1. tetragonal Ba$_{2}$PdAgC (P4/mmm, No. 123): HSE06 density of states within about 0.2 eV of the Fermi level 0.436 states/eV per atom
2. monoclinic WAs$_{2}$ (tungsten diarsenide) (C2/m, No. 12), uniaxial strain ∥ [010]: +1%: WC density of states within about 0.2 eV of the Fermi level 0.403 states/eV per atom
3. tetragonal NbRh$_{2}$Hg (I4/mmm, No. 139), -2% (001) biaxial strain: r2SCAN density of states within about 0.2 eV of the Fermi level 0.404 states/eV per atom, mean Fermi velocity 6.091 10⁵ m/s, energy relative to the unstrained cell 9.394 meV/atom, mean in-plane stress, positive in tension -4.844 GPa
4. cubic NbSb (P2$_{1}$3, No. 198): optB88-vdW density of states within about 0.2 eV of the Fermi level 0.863 states/eV per atom
5. Mn3Mo (Immm), -2.4% biaxial strain in the (001) plane, other dimensions held: PBEsol+SOC density of states within about 0.2 eV of the Fermi level 1.442 states/eV per atom, largest spin moment on one atom 1.344 μB, largest orbital moment on one atom, in size 0.007 μB
6. tetragonal SrMg$_{2}$PtIn (I4mm, No. 107): r2SCAN density of states within about 0.2 eV of the Fermi level 0.502 states/eV per atom, Drude plasma energy (mean over directions) 5.635 eV, Drude plasma energy (in the basal plane) 5.513 eV, Drude plasma energy (along c) 5.871 eV, resistivity times mean free path, ρλ (mean over directions) 12.39 10⁻¹⁶ Ω m², resistivity times mean free path, ρλ (in the basal plane) 12.31 10⁻¹⁶ Ω m²
7. tetragonal TiZrInGa (P4mm, No. 99): r2SCAN density of states within about 0.2 eV of the Fermi level 0.660 states/eV per atom, mean Fermi velocity 3.785 10⁵ m/s, Drude plasma energy (mean over directions) 4.158 eV, Drude plasma energy (in the basal plane) 4.747 eV, Drude plasma energy (along c) 2.605 eV, resistivity times mean free path, ρλ (mean over directions) 13.63 10⁻¹⁶ Ω m²
8. Rh3Ir (Pm-3m), +3% uniaxial strain along [001]: PBEsol density of states within about 0.2 eV of the Fermi level 1.275 states/eV per atom, mean Fermi velocity 5.033 10⁵ m/s, energy relative to the unstrained cell 14.21 meV/atom, uniaxial stress, positive in tension 11.06 GPa
9. hexagonal Hf$_{2}$ZnN (P6$_{3}$/mmc, No. 194): r2SCAN density of states within about 0.2 eV of the Fermi level 0.367 states/eV per atom
10. B2 PdIn, uniaxial strain ∥ [110]: +0.8%: WC density of states within about 0.2 eV of the Fermi level 0.366 states/eV per atom, mean Fermi velocity 9.606 10⁵ m/s
11. Zr2TiVN4 (P3m1): r2SCAN+SOC density of states within about 0.2 eV of the Fermi level 0.520 states/eV per atom
12. tetragonal Hf$_{3}$Zn$_{2}$In (P4/mmm, No. 123), uniaxial strain ∥ [001]: -0.5%: PBEsol density of states within about 0.2 eV of the Fermi level 0.746 states/eV per atom, energy relative to the unstrained cell 0.218 meV/atom, uniaxial stress, positive in tension -0.478 GPa